Si₄C₃Ge in P-43m, cubic, +3% biaxial strain in the (001) plane
functional: PBEsol
remark: doubtful
intrinsic resistivity at 300 K: 46.5 μΩ-cm

BaYCuS3 in Cmcm, +3.38% shear strain between [001] and [010]
functional: HISS
theoretical direct gap Eg,dir: 2.808 eV
ΔE vs. the undeformed cell: 0.943 meV/atom
stress in shear: 0.408 GPa

Pb₃Sn₃S₄Se₂ in P3m1, trigonal, +1% uniaxial strain along [0001]
functional: LDA
ΔE vs. the undeformed cell: 0.401 meV/atom
uniaxial stress (tension positive): 0.501 GPa

monoclinic wolframite-type cupric tungstate, +1% biaxial strain in the (010) plane
functional: HSE06
remark: not the ground state
magnetization M: 0.17 Bohr magnetons per atom

cubic perovskite lithium metatantalate
functional: PBEsol
remark: without LO-TO splitting
highest Γ-point phonon frequency: 604 cm^-1

Sr₂YLuAg₂Se₆ in Cm, monoclinic
functional: r²SCAN
volume: 25.9 A^3/atom

RbGeH₃ (rubidium germyl) in R3m, rhombohedral, on the lattice of CsGeH3
functional: DD-r2SCANH
theoretical electronic band gap: 3.31 eV

V2AlC MAX phase in P63/mmc, -1.5% biaxial strain in the (11-20) plane, other dimensions held
functional: r²SCAN
mean nearest-neighbour distance: 2.162 Å
minimum first-shell distance around Al: 2.682 Å
distance from aluminum to the furthest atom in its first coordination sphere: 2.886 Å

MgLa₂GeO₆ in R-3, rhombohedral
functional: PET-OMAD-S (machine-learned potential)
volume: 11.9 A^3/atom

CaTa2O6 in C2/m
functional: PBEsol
θD from the mean sound velocity: 392.5 K

Ca₆Ge₂O in Fm-3m, cubic
functional: PBEsol
lowest optical-branch frequency at the BZ center (negative for an imaginary mode): -71.37 cm^-1

ordered Cd₀.₂Zn₀.₈Se in R3m, rhombohedral
functional: PBEsol
volume: 23.4 A^3/atom